Computed values

r²SCAN gives CaIr5P2 (Immm, orthorhombic) a unscreened plasma energy of free electrons of 3.87 eV, a least unscreened plasma energy over polarisations of 3.22 eV, a lowest plasmon of 20.81 eV, a sunlight absorbed by an opaque piece of 44 %, a daylight through a 10 nm film of 18 % and a width of hyperbolic range of 0.00 eV.

r²SCAN predicts that TmNiAl2 (Cmcm, orthorhombic) has a unscreened plasma energy of free electrons of 4.06 eV, a least unscreened plasma energy over polarisations of 3.22 eV, a lowest plasmon of 15.39 eV, a plasmonic quality −ε1/ε2 at 633 nm of 0.11, a sunlight absorbed by an opaque piece of 43 % and a daylight through a 10 nm film of 24 %.

r²SCAN gives LaMg2Pd2Sn2 (R-3m, rhombohedral) a unscreened plasma energy of free electrons of 4.42 eV, a least unscreened plasma energy over polarisations of 3.77 eV, a lowest plasmon of 13.07 eV, a sunlight absorbed by an opaque piece of 46 %, a daylight through a 10 nm film of 38 % and a width of hyperbolic range of 0.00 eV.

r²SCAN predicts that Ru3Ga2Al (Cmmm, orthorhombic) has a unscreened plasma energy of free electrons of 7.04 eV, a least unscreened plasma energy over polarisations of 6.76 eV, a lowest plasmon of 2.04 eV, a width of clear window above plasmon of 0.00 eV, a plasmonic quality −ε1/ε2 at 633 nm of 0.45 and a sunlight absorbed by an opaque piece of 34 %.

r²SCAN predicts that ScCo2NiB (P4/mmm) has a unscreened plasma energy of free electrons of 1.89 eV, a least unscreened plasma energy over polarisations of 1.84 eV, a lowest plasmon of 16.20 eV, a sunlight absorbed by an opaque piece of 47 %, a daylight through a 10 nm film of 22 % and a width of hyperbolic range of 0.00 eV.

r2SCAN+rVV10 predicts that SrCa2InO (P4/mmm) has a unscreened plasma energy of free electrons of 3.26 eV, a least unscreened plasma energy over polarisations of 2.00 eV, a lowest plasmon of 8.13 eV, a sunlight absorbed by an opaque piece of 61 %, a daylight through a 10 nm film of 42 % and a width of hyperbolic range of 0.59 eV.

r²SCAN predicts that Hf4AuAlC2 (P-6m2) has a unscreened plasma energy of free electrons of 4.13 eV, a least unscreened plasma energy over polarisations of 2.53 eV, a lowest plasmon of 16.54 eV, a sunlight absorbed by an opaque piece of 47 %, a daylight through a 10 nm film of 34 % and a width of hyperbolic range of 0.00 eV.

r²SCAN predicts that Hf2ZrIr (Cmcm, orthorhombic) has a unscreened plasma energy of free electrons of 3.55 eV, a least unscreened plasma energy over polarisations of 2.41 eV, a lowest plasmon of 16.00 eV, a plasmonic quality −ε1/ε2 at 633 nm of 0.03, a sunlight absorbed by an opaque piece of 41 % and a daylight through a 10 nm film of 23 %.

r²SCAN gives Sc2CuAu2ZnAl2 (P-4m2, tetragonal) a unscreened plasma energy of free electrons of 4.65 eV, a least unscreened plasma energy over polarisations of 4.58 eV, a lowest plasmon of 13.90 eV, a plasmonic quality −ε1/ε2 at 633 nm of 0.31, a sunlight absorbed by an opaque piece of 43 % and a daylight through a 10 nm film of 26 %.

r²SCAN predicts that Sc2Pt9Ga (P4/mmm) has a unscreened plasma energy of free electrons of 4.07 eV, a least unscreened plasma energy over polarisations of 3.72 eV, a lowest plasmon of 21.09 eV, a sunlight absorbed by an opaque piece of 41 %, a daylight through a 10 nm film of 12 % and a width of hyperbolic range of 0.00 eV.

r²SCAN predicts that Pd6GeSb (P4/mmm, tetragonal) has a unscreened plasma energy of free electrons of 3.70 eV, a least unscreened plasma energy over polarisations of 3.53 eV, a lowest plasmon of 14.38 eV, a plasmonic quality −ε1/ε2 at 633 nm of 0.13, a sunlight absorbed by an opaque piece of 38 % and a daylight through a 10 nm film of 13 %.

r²SCAN predicts that YAu4Zn2Al (R-3m, rhombohedral) has a unscreened plasma energy of free electrons of 6.33 eV, a least unscreened plasma energy over polarisations of 5.29 eV, a lowest plasmon of 11.90 eV, a plasmonic quality −ε1/ε2 at 633 nm of 0.78, a sunlight absorbed by an opaque piece of 26 % and a daylight through a 10 nm film of 24 %.